We ran r²SCAN on a boron substitutional on oxygen (B_{O}) in ordered Mg₀.₅Zn₀.₅O in Pmc2₁ (ordered alloy structure, 2a position with a local environment of 2 Mg and 2 Zn, site–neighbour distances averaging 1.98 Å) and found that its distance from the B atom to its nearest neighbour, O (charge +5) is 1.40 Å, its displacement of the B atom from the lattice site (charge +5) is 2.10 Å, its distance from the B atom to its nearest neighbour, O (charge +3) is 1.38 Å, its displacement of the B atom from the lattice site (charge +3) is 2.59 Å, its distance from the B atom to its nearest neighbour, O (charge +2) is 1.38 Å and its displacement of the B atom from the lattice site (charge +2) is 2.37 Å.